amorphous Ga-Zn oxide (Ga:Zn = 5:1), Ga atom (bonded to 4 O at 1.80 to 1.89 Å) (the highest in coupling of 3 such), defect-free, quenched sample 7 | r²SCAN (remark: such values missed their lab check; a learned potential made the glass) | ⁷¹Ga NMR quadrupolar coupling parameter C_Q 30.1 MHz | EFG tensor asymmetry 0.25
non-crystalline Ga2O3, Ga atom (with a share of the trapped electrons; neighbours O at 1.89, 1.92 and 2.08 Å; nearest metal Ga at 2.54 Å; 1.28 Å from the defect) at an O vacancy with one H 2.9 Å away (charge -1; as H on metal; the missing O was bonded to 3 Ga; the metals nearest to the vacant site are Ga at 1.3 Å, Ga at 1.6 Å, Ga at 2.6 Å, Ga at 3.5 Å and Ga at 3.5 Å) | HSE06 on r2SCAN geometries (remark: such values missed their lab check; a learned potential made the glass; metals trap two of the electrons) | ⁷¹Ga NMR quadrupolar coupling parameter C_Q -34.6 MHz | EFG tensor asymmetry 0.75